Computed values

According to rSCAN, a two-dimensional crystal of NiSO (R3m) (thickness of 2 layers) (remark: doubtful) has a work function of 5.62 eV.
At the GGA-PBEsol level, a (001)-oriented Mn2ZnS3 surface (Immm) (21.4 Å thin film) (remark: not the ground state) shows a work function of 4.26 eV.
At the GGA-PBEsol level, a (110)-oriented NiCu2 surface (Fm-3m) (11.4 Å thin film) shows a work function of 4.89 eV.
At the r²SCAN level, a (100) thin film of BiAs (slab thickness of about 11 Å) shows a work function of 4.37 eV.